Simulation summary

hydroxyl-terminated hexagonal La2O3(0001) with a surface OH density of 10.0 nm⁻², Al atom (in C4H10AlO; bonded to O and C, and to 2 O of the surface) of the adsorbed product of the step O-H* + AlMe2(OiPr) → O-AlMe(OiPr)* + CH4, at a coverage of 0.83/nm² by HSE06 ΔSCF on r2SCAN+rVV10 geometries (remark: its lab check passed, but had no case like this; one of several forms of this termination; the surface is metastable, as it has a lower form; its calibration, in a metal, may not carry over; the product may have lower forms; a little less sure, as it converged slowly) -> core-level Al 2p3/2 binding energy (from the vacuum level of the adsorbate-free surface, calibrated to one measured line) 76.75 eV